Computed values

According to PBEsol, monoclinic CaAgAuGeS4 (C2, No. 5) has a volume of 21.9 Å³/atom.

According to HSE06, a rhombohedral Ca4Au2Ge(10-11) slab (R-3m, No. 166) (8.6 Å thick layer) (remark: doubtful: it includes the strain energy of another functional's geometry) has a surface energy of 0.67 J/m2.

According to HSE06+D3, a two-dimensional (2D) nanosheet of rhombohedral ZrSHCl (R3m, No. 160) (layer number N = 1) has a calculated band gap of 3.13 eV.

According to r2SCAN+rVV10, a tetragonal RuPtNi2Al2(110) slab (P4mm, No. 99) (5.9 Å thick layer) has a work function of 5.01 eV.

At the PBEsol level, a monoclinic CsTeSe3(001) slab (P21/c, No. 14) (13.1 Å thick layer) shows an electron affinity of 3.15 eV.

According to HSE06, a neutral Ra vacancy in RaSr2F6 (I4/mmm) (36-atom cell) has a calculated widest gap near the Fermi level of 7.418 eV, a calculated gap between filled and empty levels of 0.027 eV, a net spin moment of the cell of 2 μB and a largest spin moment on one atom of 0.206 μB.

At the r2SCAN level, tetragonal Mg2ZrTiNi4Bi4 (I-4, No. 82) shows an energy of formation of -0.37 eV/atom.

According to r2SCAN, zirconium at the niobium position (Zr(Nb)) (12-fold site) in tetragonal Nb5Se4 (I4/m, No. 87) (1 of 15 replaced) has a lattice constant a of 9.977 Å, a lattice constant c of 3.454 Å, a mean distance from the doped site to its 12 nearest neighbours of 2.909 Å and a change in volume per atom of 0.848 %.

According to r2SCAN, selenium at the antimony position (Se(Sb)) in trigonal CsSnSb (P3m1, No. 156) (1 of 9 replaced) has a lattice constant a of 4.541 Å, a lattice constant c of 7.036 Å, a mean distance from the doped site to its 3 nearest neighbours of 2.895 Å and a change in volume per atom of -0.126 %.

According to HSE06, rhombohedral In8PAs7 (R3m, No. 160) has an energy of formation of -0.35 eV/atom.

At the PBEsol level, a neutral missing bromine atom (v(Br)) (site 1 of 2) in orthorhombic Cs4HBr3 (Cmmm, No. 65) (32-atom supercell) shows a net spin moment of the cell of 1 μB and a largest spin moment on one atom of 0.017 μB.

According to r2SCAN, a neutral missing strontium atom (v(Sr)) in cubic SrYAl4 (F-43m, No. 216) (24-atom supercell) has a mean outward shift of the defect site's first shell of neighbours of -0.050 Å and a largest shift of a host atom of 0.228 Å.

According to PBEsol, the (110) surface of Zr8N3O2 (C2/m) (16.5 Å film) has a work function of 3.08 eV.

At the rMS-RPBEl level, Ti substituting for Cr in HfWCr4 (F-43m) (1 in 16) (remark: doubtful: it includes the strain energy of another functional's geometry) shows a substitution energy of -0.11 eV.

At the mBEEF level, a cubic Ba2IrO6(111) slab (Fm-3m, No. 225) (14.0 Å thick layer) shows a work function of 4.95 eV.

At the HSE12s level, the (010) surface of VMo3 (Immm) (10.9 Å film) shows a density of states within about 0.2 eV of the Fermi level of 0.618 states/eV per atom.